DFT results

HSE06 run on strontium thioaluminate (#82) finished: magnetic moment = 0.00 μB/atom
r2SCAN+D4 run on CNSeCl (#62) finished: magnetic moment = 0.00 μB/atom
r2SCAN+rVV10 run on LiAuCl2 (Ibam) finished: magnetic moment = 0.00 μB/atom
r2SCAN run on Ce3Ni6Al14Ge6 (#164) (remark: the magnetic order is undecided) finished: magnetic moment = 0.03 μB/atom